First-principles data

crystal  system  functional  remark  result
amorphous In-Ga-Zn-O (In:Ga:Zn = 1:3:6)  Zn atom (bonded to 4 O at 1.94 to 2.06 Å), melt-quench model no. 6, without defects  r²SCAN  such values missed their lab check; a learned potential made the glass  ⁶⁷Zn quadrupolar coupling constant C_Q 26.4 MHz; asymmetry parameter of the nuclear quadrupole interaction 0.47
amorphous GaZnO_x (Ga/Zn = 1/1)  Zn atom (bonded to 4 O; 2.49 Å from the defect) at interstitial H (charge -1; as a hydroxyl; nearest metals Zn at 2.4 Å, Zn at 2.4 Å, Zn at 2.5 Å, Zn at 2.6 Å and Ga at 2.7 Å)  HSE06 on r2SCAN geometries  such values missed their lab check; a learned potential made the glass; metals trap two of the electrons; includes a lasting rearrangement of the glass  ⁶⁷Zn quadrupolar coupling constant C_Q 20.2 MHz
amorphous InZnO_x (In/Zn = 2/1)  Zn atom (bonded to 4 O at 1.93 to 2.04 Å), melt-quench model no. 8, without defects  r²SCAN  such values missed their lab check; a learned potential made the glass  ⁶⁷Zn quadrupolar coupling constant C_Q 32.7 MHz; asymmetry parameter of the nuclear quadrupole interaction 0.57
amorphous In-Ga-Zn-O (In:Ga:Zn = 2:1:2)  Zn atom (bonded to 5 O at 1.95 to 2.46 Å), melt-quench model no. 7, without defects  r²SCAN  such values missed their lab check; a learned potential made the glass  ⁶⁷Zn quadrupolar coupling constant C_Q 22.3 MHz; asymmetry parameter of the nuclear quadrupole interaction 0.28
amorphous In-Ga-Zn oxide (In:Ga:Zn = 2:3:1)  Zn atom (bonded to 4 O; 3.55 Å from the defect) at an O vacancy holding one H (charge +1; as H on metal; the missing O was bonded to 1 In and 2 Ga; nearest metals Ga at 1.6 Å, In at 2.5 Å, Ga at 2.8 Å, Ga at 2.8 Å and In at 3.2 Å)  HSE06 on r2SCAN geometries  such values missed their lab check; a learned potential made the glass; includes a lasting rearrangement of the glass  ⁶⁷Zn quadrupolar coupling constant C_Q 36.3 MHz
amorphous InZnO_x (In/Zn = 1/3)  Zn atom (with a share of the trapped electrons; neighbours O at 1.93, 1.95 and 2.08 Å; nearest metal Zn at 2.44 Å; 1.69 Å from the defect) at an O vacancy with one H 3.7 Å away (charge -1; as H on metal; the missing O was bonded to 4 Zn; the metals nearest to the vacant site are Zn at 1.3 Å, Zn at 1.7 Å, Zn at 1.7 Å, Zn at 2.8 Å and In at 3.3 Å)  LAK on r2SCAN geometries  such values missed their lab check; a learned potential made the glass; it may ionize in a larger cell; metals trap two of the electrons, and in HSE06 such forms are almost never as stable as charge +1; includes a lasting rearrangement of the glass; the sign means little, as η is near 1  ⁶⁷Zn quadrupolar coupling constant C_Q 25.3 MHz; asymmetry parameter of the nuclear quadrupole interaction 0.88
amorphous In-Ga-Zn oxide (In:Ga:Zn = 1:1:4)  Zn atom (bonded to 3 O; to 4 O without the defect; 1.80 Å from the defect) at an O vacancy (charge 0; the missing O was bonded to 4 Zn; nearest metals Zn at 1.6 Å, Zn at 1.7 Å, Zn at 1.8 Å, Zn at 1.8 Å and Ga at 3.5 Å)  r²SCAN  such values missed their lab check; a learned potential made the glass  ⁶⁷Zn quadrupolar coupling constant C_Q 9.4 MHz; asymmetry parameter of the nuclear quadrupole interaction 0.30
amorphous GaZnO_x (Ga/Zn = 1/5)  Zn atom (bonded to 4 O at 1.91 to 2.08 Å), melt-quench model no. 7, without defects  HSE06 on r2SCAN geometries  such values missed their lab check; a learned potential made the glass  ⁶⁷Zn quadrupolar coupling constant C_Q -25.8 MHz
amorphous In-Ga-Zn-O (In:Ga:Zn = 1:3:2)  Zn atom (bonded to 3 O and 1 H; to 3 O without the defect; 2.00 Å from the defect) at interstitial H (charge -1; as H on metal; nearest metals Zn at 1.8 Å, In at 2.0 Å, Zn at 2.0 Å, Ga at 3.1 Å and Zn at 3.6 Å)  HSE06 on r2SCAN geometries  such values missed their lab check; a learned potential made the glass; usually not the lowest form at this charge; includes a lasting rearrangement of the glass  ⁶⁷Zn quadrupolar coupling constant C_Q -44.7 MHz
amorphous In-Ga-Zn-O (In:Ga:Zn = 1:2:1)  Zn atom (bonded to 4 O; 3.82 Å from the defect) at an O vacancy holding one H (charge -1; as H on metal; the missing O was bonded to 2 In, 1 Ga and 1 Zn; nearest metals Zn at 1.9 Å, In at 2.3 Å, In at 2.3 Å, Ga at 2.5 Å and In at 3.4 Å)  HSE06 on r2SCAN geometries  such values missed their lab check; a learned potential made the glass; it may ionize in a larger cell; metals trap two of the electrons, and in HSE06 such forms are almost never as stable as charge +1  ⁶⁷Zn quadrupolar coupling constant C_Q 16.6 MHz
amorphous Ga-Zn oxide (Ga:Zn = 1:2)  Zn atom (bonded to 3 O and 1 H; to 4 O without the defect; 1.99 Å from the defect) at an O vacancy holding two H (charge 0; as two H on metals; the missing O was bonded to 1 Ga and 3 Zn; nearest metals Ga at 1.7 Å, Zn at 2.2 Å, Zn at 2.4 Å, Zn at 2.5 Å and Zn at 3.3 Å)  HSE06 on r2SCAN geometries  such values missed their lab check; a learned potential made the glass; includes a lasting rearrangement of the glass  ⁶⁷Zn quadrupolar coupling constant C_Q 43.6 MHz
amorphous InZnO_x (In/Zn = 1/5)  Zn atom (bonded to 4 O; 3.93 Å from the defect) at an O vacancy holding one H (charge -1; as H on metal; the missing O was bonded to 4 Zn; nearest metals Zn at 1.7 Å, Zn at 1.8 Å, Zn at 1.9 Å, Zn at 2.1 Å and Zn at 3.2 Å)  r²SCAN  such values missed their lab check; a learned potential made the glass; it may ionize in a larger cell; metals trap two of the electrons, and in HSE06 such forms are almost never as stable as charge +1  ⁶⁷Zn quadrupolar coupling constant C_Q 12.5 MHz; asymmetry parameter of the nuclear quadrupole interaction 0.44
amorphous InZnO_x (In/Zn = 5/1)  Zn atom (bonded to 4 O; 2.34 Å from the defect) at two interstitial H from a split H2 (charge 0; as one H on metal and a hydroxyl; the metals nearest to either H are In at 1.8 Å, Zn at 2.3 Å, In at 2.6 Å, In at 2.8 Å and In at 3.2 Å)  r²SCAN  such values missed their lab check; a learned potential made the glass  ⁶⁷Zn quadrupolar coupling constant C_Q 19.2 MHz; asymmetry parameter of the nuclear quadrupole interaction 0.55
amorphous InGaZnO4 (cooled at 270 K/ps)  Zn atom (with a share of the trapped electrons; neighbours O at 1.90, 1.96 and 2.00 Å; nearest metal Ga at 2.53 Å; 1.83 Å from the defect) at an O vacancy with one H 2.1 Å away (charge -1; as H on metal; the missing O was bonded to 1 Ga and 3 Zn; the metals nearest to the vacant site are Ga at 1.7 Å, Zn at 1.8 Å, Zn at 2.0 Å, Zn at 2.6 Å and Zn at 2.7 Å)  HSE06 on r2SCAN geometries  such values missed their lab check; a learned potential made the glass; it may ionize in a larger cell; metals trap two of the electrons, and in HSE06 such forms are almost never as stable as charge +1; includes a lasting rearrangement of the glass  ⁶⁷Zn quadrupolar coupling constant C_Q 21.2 MHz; asymmetry parameter of the nuclear quadrupole interaction 0.82
amorphous In-Ga-Zn-O (In:Ga:Zn = 3:2:1)  Zn atom (bonded to 4 O; 3.68 Å from the defect) at interstitial H (charge -1; as a hydroxyl; nearest metals In at 2.6 Å, Ga at 2.6 Å, In at 2.6 Å, In at 2.6 Å and Ga at 2.9 Å)  LAK on r2SCAN geometries  such values missed their lab check; a learned potential made the glass; it may ionize in a larger cell; metals trap two of the electrons, and in HSE06 such forms are almost never as stable as charge +1  ⁶⁷Zn quadrupolar coupling constant C_Q 18.9 MHz
amorphous In-Ga-Zn-O (In:Ga:Zn = 3:1:1)  Zn atom (bonded to 6 O; 2.56 Å from the defect) at interstitial H (charge +1; as a hydroxyl; nearest metals In at 2.4 Å, Zn at 2.5 Å, Zn at 2.6 Å, In at 2.6 Å and In at 2.6 Å)  LAK on r2SCAN geometries  such values missed their lab check; a learned potential made the glass  ⁶⁷Zn quadrupolar coupling constant C_Q -15.8 MHz
amorphous In-Ga-Zn-O (In:Ga:Zn = 3:1:2)  Zn atom (neighbours O at 1.88, 1.93, 1.99 and 2.11 Å; nearest metal Ga at 3.14 Å; 2.43 Å from the defect) at interstitial H (charge +1; as a hydroxyl; nearest metals Zn at 2.4 Å, In at 2.5 Å, Zn at 2.7 Å, In at 2.8 Å and Ga at 2.8 Å)  LAK on r2SCAN geometries  such values missed their lab check; a learned potential made the glass  ⁶⁷Zn quadrupolar coupling constant C_Q 25.1 MHz; asymmetry parameter of the nuclear quadrupole interaction 0.45
amorphous InZnO_x (In/Zn = 1/2)  Zn atom (bonded to 4 O; 3.96 Å from the defect) at an O vacancy holding one H (charge -1; as H on metal; the missing O was bonded to 2 In and 2 Zn; nearest metals Zn at 1.9 Å, In at 1.9 Å, Zn at 2.4 Å, In at 2.6 Å and Zn at 3.0 Å)  LAK on r2SCAN geometries  such values missed their lab check; a learned potential made the glass; it may ionize in a larger cell; metals trap two of the electrons, and in HSE06 such forms are almost never as stable as charge +1  ⁶⁷Zn quadrupolar coupling constant C_Q 25.0 MHz
amorphous In-Ga-Zn oxide (In:Ga:Zn = 2:1:1)  Zn atom (bonded to 6 O; 3.62 Å from the defect) at an O vacancy holding one H (charge -1; as H on metal; the missing O was bonded to 1 In and 2 Ga; nearest metals Ga at 1.9 Å, Ga at 2.0 Å, In at 2.3 Å, In at 3.0 Å and Zn at 3.5 Å)  r²SCAN  such values missed their lab check; a learned potential made the glass; it may ionize in a larger cell; metals trap two of the electrons, and in HSE06 such forms are almost never as stable as charge +1  ⁶⁷Zn quadrupolar coupling constant C_Q 8.8 MHz; asymmetry parameter of the nuclear quadrupole interaction 0.20
amorphous In-Ga-Zn-O (In:Ga:Zn = 1:1:2)  Zn atom (bonded to 4 O; 2.56 Å from the defect) at interstitial H (charge -1; as a hydroxyl; nearest metals Zn at 2.5 Å, Zn at 2.6 Å, Zn at 2.6 Å, Zn at 2.6 Å and In at 2.7 Å)  LAK on r2SCAN geometries  such values missed their lab check; a learned potential made the glass; it may ionize in a larger cell; metals trap two of the electrons, and in HSE06 such forms are almost never as stable as charge +1; includes a lasting rearrangement of the glass  ⁶⁷Zn quadrupolar coupling constant C_Q 27.6 MHz
amorphous Ga-Zn oxide (Ga:Zn = 2:1)  Zn atom (bonded to 4 O; 3.81 Å from the defect) (the lower in coupling of 2 such) at an O vacancy (charge 0; the missing O was bonded to 2 Ga and 1 Zn; nearest metals Ga at 1.4 Å, Ga at 1.7 Å, Zn at 2.1 Å, Ga at 3.5 Å and Ga at 3.8 Å)  LAK on r2SCAN geometries  such values missed their lab check; a learned potential made the glass; the sign means little, as η is near 1  ⁶⁷Zn quadrupolar coupling constant C_Q -21.8 MHz
amorphous In-Ga-Zn-O (In:Ga:Zn = 5:1:6)  Zn atom (bonded to 4 O at 1.91 to 2.04 Å), melt-quench model no. 5, without defects  r²SCAN  such values missed their lab check; a learned potential made the glass  ⁶⁷Zn quadrupolar coupling constant C_Q 16.7 MHz; asymmetry parameter of the nuclear quadrupole interaction 0.39
amorphous In-Ga-Zn-O (In:Ga:Zn = 2:1:3)  Zn atom (bonded to 5 O; 2.62 Å from the defect) at interstitial H (charge +1; as a hydroxyl; nearest metals Ga at 2.4 Å, Zn at 2.6 Å, Zn at 2.7 Å, In at 2.7 Å and Ga at 3.0 Å)  LAK on r2SCAN geometries  such values missed their lab check; a learned potential made the glass; the sign means little, as η is near 1  ⁶⁷Zn quadrupolar coupling constant C_Q 22.3 MHz
amorphous In-Ga-Zn-O (In:Ga:Zn = 1:4:1)  Zn atom (bonded to 4 O; 3.30 Å from the defect) at an O vacancy (charge +2; the missing O was bonded to 2 Ga and 2 Zn; nearest metals Ga at 2.0 Å, Zn at 2.4 Å, Ga at 2.8 Å, Zn at 2.9 Å and Zn at 3.3 Å)  HSE06 on r2SCAN geometries  such values missed their lab check; a learned potential made the glass  ⁶⁷Zn quadrupolar coupling constant C_Q 17.1 MHz